Compound; Space group; System; Theory; Result
cesium manganese phosphide (CsMn2P2); I4/mmm; neutral vacancy on the P sublattice (V_P), 25-atom supercell; PBEsol; "mean outward relaxation of the nearest neighbours around the defect -0.011 angstrom; maximum host-atom displacement Δr_max 0.061 angstrom"
2H-InCuO2; -; -; PBEsol; "a-axis length 3.297 angstrom; c-axis lattice parameter 11.51 angstrom; density 6.444 g/cm³; average nearest-neighbor distance 1.911 angstrom; shortest interatomic distance 1.823 angstrom"
titanium vanadium silicide (TiVSi4); F222; -; PBEsol; volume 13.2 Å³ per atom
ordered Ge0.25Si0.75; C2; Sb on the Ge site (Sb_Ge), x_Sb = 25%; GFN1-xTB (tight binding); DOS near EF (about ±0.4 eV) 0.277 states/eV per atom